First-principles data

With r²SCAN+rVV10, we obtain for the reaction SiH3CH3(g) → SiH2CH3* + H* (dissociative adsorption; SiH2CH3 goes to the Ge rest atom and H to the Ge adatom) at an adatom and the nearest rest atom (bare Ge and bare Ge) on clean Ge(111)-(2×2) adatom reconstruction (slab model with a 1.66 nm² lateral cell) a d(Si–Ge) at the TS (bond formed) of 2.68 angstrom, a d(H–Ge) at the TS (bond formed) of 1.89 angstrom, a TS bond length of the Si–H bond that is cleaved of 1.75 angstrom and a lower bound on the magnitude of the imaginary frequency at the transition state of 293 cm⁻¹.

Calculations on the reaction SiH3CH3(g) → SiH2CH3* + H* (dissociative adsorption) at the two atoms of one dimer (bare Ge and bare Ge) on otherwise bare Si(001)-2×1 surface with a full top layer of Ge atoms (slab model with a 2.36 nm² lateral cell) with r²SCAN+rVV10 yield a d(Si–Ge) at the TS (bond formed) of 2.73 angstrom, a d(H–Ge) at the TS (bond formed) of 1.65 angstrom, a TS bond length of the Si–H bond that is cleaved of 1.82 angstrom and a lower bound on the magnitude of the imaginary frequency at the transition state of 248 cm⁻¹.